Ir₉W₉B₂ (Pmm2, no. 25)
functional: PBE
volume: 14.3 Å³ per atom

Mg₅CaN₄ (P3̄m1, no. 164)
functional: HSE06
computed band gap: 2.97 eV

Pd2ClF3 (Pmn21)
functional: r2SCANh
formation energy: -1.27 eV per atom

Na₂BaC₂O₆ (R3̄, no. 148)
functional: r2SCAN+rVV10
computed band gap: 4.42 eV

Ca₂AsI (R3̄m, no. 166)
functional: a fit to the RPA's screening (on r2SCAN's bands)
inverse range of the screening: 1.18 Å⁻¹

NaYCl4 (Imma)
functional: r2SCAN+rVV10
volume: 26.8 Å³ per atom

AgF (C2/c)
functional: PET-MAD, harmonic (on a structure that the potential relaxed and DFT didn't)
lowest optical phonon at Γ (negative if imaginary) by a learned potential: 52 cm⁻¹
highest phonon at Γ without the LO shift by a learned potential: 261 cm⁻¹
lowest phonon among the waves that double the cell (negative if imaginary) by a learned potential: 25 cm⁻¹
most imaginary phonon (negative, or 0 if there is none) by a learned potential: 0 cm⁻¹
top of the phonon spectrum by a learned potential: 323 cm⁻¹
mean phonon frequency by a learned potential: 143 cm⁻¹

InMn₂CuTe₄ (I4̄2m, no. 121), transition: Néel
functional: r2SCAN+rVV10 fit to orders
Curie-Weiss temperature by the fit to orders: -357 K
magnon bandwidth by the fit to orders: 29 meV
magnon speed by the fit to orders: 14.1 km/s

TiCa₂NaO₄ (Cmmm, no. 65)
functional: r2SCAN
computed least direct gap: 0.70 eV

GaCuNb (Amm2, no. 38)
functional: r2SCAN
density: 8.72 g/cm³
cohesive energy: 4.66 eV/atom
states at Fermi level: 0.36 per eV per atom

Rb3ZnP2H (Cm), start: HSE06
functional: G₀W₀@HSE06
least direct gap by G0W0 from HSE06: 2.95 eV
excess of the least direct gap over the band gap by G0W0 from HSE06: 0.16 eV

Mg₅BaSb₄ (Pmmn, no. 59), treated as non-magnetic
functional: r2SCAN+rVV10
density: 4.15 g/cm³
cohesive energy: 2.94 eV/atom